Crystal & System & Theory & Remark & Result \\
\hline
bare Mo(110) surface & reaction Ru(tmm)(CO)3 → Ru(tmm)(CO)2* + CO* (Ru(tmm)(CO)3 = tricarbonyl(trimethylenemethane)ruthenium) at a full inhibitor layer of butanethiol (bound by BuSH → C4H9S* + ½ H2; 5.9 per nm²), 10 Pa gas pressure, 1.54 nm² cell & transition-state theory on r2SCAN+rVV10 & not checked against measurements; from a constrained structure, not a true saddle; the final products' energy is unknown; the inhibitors move aside, over an unknown barrier; with estimated vibrations & log10 of the net rate per site in s⁻¹ at 150 °C, ignoring competing reactions -35.4; log10 of the net rate per site in s⁻¹ at 250 °C, ignoring competing reactions -29.2; log10 of the net rate per site in s⁻¹ at 350 °C, ignoring competing reactions -24.9 \\
bare W(110) surface & reaction MoO2Cl2 → MoO2Cl* + Cl* at a full inhibitor layer of 3-hexyne (bound by hexyne → C6H9* + ½ H2; 3.4 per nm²), less one molecule per cell,, 10 Pa gas pressure, 1.48 nm² cell & transition-state theory on optB88-vdW//r2SCAN+rVV10 & not checked against measurements; an unconfirmed saddle; the product can fall back, so it assumes a further step that takes 1 s; with estimated vibrations & log10 of the net rate per site in s⁻¹ at 250 °C, ignoring competing reactions 2.2; log10 of the net rate per site in s⁻¹ at 400 °C, ignoring competing reactions 1.7; log10 of the net rate per site in s⁻¹ at 550 °C, ignoring competing reactions 1.4 \\
non-crystalline HfO2 with 6.7 surface OH groups per square nanometer & reaction O-H* + Ru(EtCp)2 → O-Ru(EtCp)* + EtCpH (Ru(EtCp)2 = bis(ethylcyclopentadienyl)ruthenium) at a full inhibitor layer of aniline (bound by aniline + OH* → C6H6N* + H2O; 4.2 per nm²), less one molecule per cell,, 10 Pa gas pressure, 1.19 nm² cell & transition-state theory on optB88-vdW//r2SCAN+rVV10 & not checked against measurements; no saddle was found; one patch of a glass that a learned potential made; the products lie above the transition state; with estimated vibrations & log10 of the net rate per site in s⁻¹ at 150 °C, ignoring competing reactions -11.9; log10 of the net rate per site in s⁻¹ at 250 °C, ignoring competing reactions -9.0; log10 of the net rate per site in s⁻¹ at 350 °C, ignoring competing reactions -7.0 \\
NH2/NH-terminated amorphous Si3N4 (4.3 NH2/nm², 4.3 NH/nm²) & reaction RuO4 → RuO4* (in which the surface's Si-N bond parts) at a full inhibitor layer of methanesulfonic acid (bound by MeSO3H + NH2* → CH3SO3* + NH3; 3.4 per nm²), 10 Pa gas pressure, 1.16 nm² cell & transition-state theory on rev-vdW-DF2//r2SCAN+rVV10 & not checked against measurements; a structure isn't fully relaxed; from a constrained structure, not a true saddle; its edge-sharing tetrahedra may be unusually reactive; its electronic state is in doubt; one patch of a glass that a learned potential made; other bonds change too; the final products' energy is unknown; the slab has a lower form; with estimated vibrations & log10 of the net rate per site in s⁻¹ at 150 °C, ignoring competing reactions -62.6; log10 of the net rate per site in s⁻¹ at 250 °C, ignoring competing reactions -50.5; log10 of the net rate per site in s⁻¹ at 350 °C, ignoring competing reactions -42.2 \\
methylated a-SiO2 (SiOCH model) with 2.8 Si-CH3 and 1.4 OH per nm² & reaction O-H* + Hf(MeCp)2Me2 → O-Hf(MeCp)Me2* + MeCpH (Hf(MeCp)2Me2 = dimethylbis(methylcyclopentadienyl)hafnium), 10 Pa gas pressure, 1.45 nm² cell & transition-state theory on optB88-vdW//r2SCAN+rVV10 & r2SCAN+rVV10 missed its lab check on sticking probabilities; one patch of a glass that a learned potential made; the slab may have a lower form; with estimated vibrations & log10 of the net rate per site in s⁻¹ at 150 °C, ignoring competing reactions -5.1; log10 of the net rate per site in s⁻¹ at 250 °C, ignoring competing reactions -4.6; log10 of the net rate per site in s⁻¹ at 350 °C, ignoring competing reactions -4.3; log10 of the net rate per site in s⁻¹ at 450 °C, ignoring competing reactions -4.0 \\
amorphous Al2O3 with 7.2 OH per nm², carrying the product of Mo(C6H6)2 → Mo(C6H6)* + C6H6 & reaction Mo(C6H6)* + H2 → Mo(H2)* + C6H6 (with the co-reactant's H-H bond parted), 1.11 nm² cell, gas at 10 Pa & transition-state theory on r2SCAN+rVV10 & not checked against measurements; a higher saddle may lie on the way; a lower path may exist; a spin crossing wasn't calculated; an upper limit; its electronic state is in doubt; one patch of a glass that a learned potential made; the adsorbed product is no minimum; the precursor's own reaction is doubtful; the products lie above the transition state; the slab has a lower form & log10 of the net rate per site in s⁻¹ at 150 °C, ignoring competing reactions -4.1; log10 of the net rate per site in s⁻¹ at 250 °C, ignoring competing reactions -1.8; log10 of the net rate per site in s⁻¹ at 350 °C, ignoring competing reactions -0.4; log10 of the net rate per site in s⁻¹ at 450 °C, ignoring competing reactions 0.5 \\
non-crystalline Ta2O5 with 4.7 surface OH groups per square nanometer & reaction O-H* + RuCpEt(CO)2 → O-Ru(C5H5)(CO)2* + C2H6 (RuCpEt(CO)2 = dicarbonyl(cyclopentadienyl)(ethyl)ruthenium), 10 Pa gas pressure, 1.27 nm² cell & transition-state theory on r2SCAN+rVV10 & this method missed its lab check on sticking probabilities; one patch of a glass that a learned potential made; the slab has a lower form & log10 of the net rate per site in s⁻¹ at 150 °C, ignoring competing reactions -1.3; log10 of the net rate per site in s⁻¹ at 250 °C, ignoring competing reactions -1.4; log10 of the net rate per site in s⁻¹ at 350 °C, ignoring competing reactions -1.5; log10 of the net rate per site in s⁻¹ at 450 °C, ignoring competing reactions -1.5 \\
Cu2O(100) slab with 5.6 bridge-bonded OH per nm² (native Cu oxide model) & reaction [C4H9O3P]H* + Ru(EtCp)2 → [C4H9O3P]Ru(EtCp)* + EtCpH (Ru(EtCp)2 = bis(ethylcyclopentadienyl)ruthenium) at a full inhibitor layer of butylphosphonic acid (bound by BuPO3H2 + OH* → PC4H10O3* + H2O; 5.6 per nm²), 10 Pa gas pressure, 1.43 nm² cell & transition-state theory on HSE06-D3(BJ)//r2SCAN+rVV10 & not checked against measurements; a surface atom is drawn up, over an unknown barrier; crowded by its periodic images; from a constrained structure, not a true saddle; the final products' energy is unknown; with estimated vibrations & log10 of the net rate per site in s⁻¹ at 150 °C, ignoring competing reactions -96.8; log10 of the net rate per site in s⁻¹ at 250 °C, ignoring competing reactions -78.4; log10 of the net rate per site in s⁻¹ at 350 °C, ignoring competing reactions -65.8 \\
Ge(100)-2×1:H, with a single H on every dimer atom & reaction Ge-H* + SiH4 → Ge-SiH3* + H2, 10 Pa gas pressure, 1.28 nm² cell & transition-state theory on optB88-vdW//r2SCAN+rVV10 & r2SCAN+rVV10 missed its lab check on sticking probabilities; other bonds change too & log10 of the net rate per site in s⁻¹ at 150 °C, ignoring competing reactions -13.9; log10 of the net rate per site in s⁻¹ at 250 °C, ignoring competing reactions -10.8; log10 of the net rate per site in s⁻¹ at 350 °C, ignoring competing reactions -8.7; log10 of the net rate per site in s⁻¹ at 450 °C, ignoring competing reactions -7.1 \\
bare Ru(0001) & reaction Ru(EtCp)2 → C14H17Ru* + H* (by C-H scission; Ru(EtCp)2 = bis(ethylcyclopentadienyl)ruthenium) at a full inhibitor layer of bis(dimethylamino)dimethylsilane (bound by SiMe2(NMe2)2 → SiC6H17N2* + ½ H2; 1.9 per nm²), less one molecule per cell,, 1.57 nm² cell, gas at 10 Pa & transition-state theory on r2SCAN+rVV10 & not checked against measurements; an unconfirmed saddle; assumes that the H is carried off; with estimated vibrations & log10 of the net rate per site in s⁻¹ at 150 °C, ignoring competing reactions 4.2; log10 of the net rate per site in s⁻¹ at 250 °C, ignoring competing reactions 4.1; log10 of the net rate per site in s⁻¹ at 350 °C, ignoring competing reactions 4.1 \\
non-crystalline TiO2 with 4.1 surface OH groups per square nanometer & reaction MoCl5 → MoCl4* + Cl* at a full inhibitor layer of butylphosphonic acid (bound by BuPO3H2 + OH* → PC4H10O3* + H2O; 3.4 per nm²), 10 Pa gas pressure, 1.46 nm² cell & transition-state theory on rev-vdW-DF2//r2SCAN+rVV10 & not checked against measurements; a higher saddle may lie on the way; a product has no bond to the surface, and might desorb; a surface atom is drawn up, over an unknown barrier; an unconfirmed saddle; one patch of a glass that a learned potential made; the product can fall back, so it assumes a further step that takes 1 s; with estimated vibrations & log10 of the net rate per site in s⁻¹ at 250 °C, ignoring competing reactions -10.3; log10 of the net rate per site in s⁻¹ at 400 °C, ignoring competing reactions -8.7; log10 of the net rate per site in s⁻¹ at 550 °C, ignoring competing reactions -9.4 \\
amorphous WO3 with 4.1 OH per nm² (a model of tungsten's native oxide) & reaction Ru(C6H6)(chd) → C12H13Ru* + H* (by C-H scission; Ru(C6H6)(chd) = (benzene)(1,3-cyclohexadiene)ruthenium), 1.46 nm² cell, gas at 10 Pa & transition-state theory on rev-vdW-DF2//r2SCAN+rVV10 & this method missed its lab check on sticking probabilities; a lower path may exist; one patch of a glass that a learned potential made; the product can fall back, so it assumes a further step that takes 1 s; with estimated vibrations & log10 of the net rate per site in s⁻¹ at 150 °C, ignoring competing reactions -18.8; log10 of the net rate per site in s⁻¹ at 250 °C, ignoring competing reactions -18.2; log10 of the net rate per site in s⁻¹ at 350 °C, ignoring competing reactions -17.8; log10 of the net rate per site in s⁻¹ at 450 °C, ignoring competing reactions -17.4 \\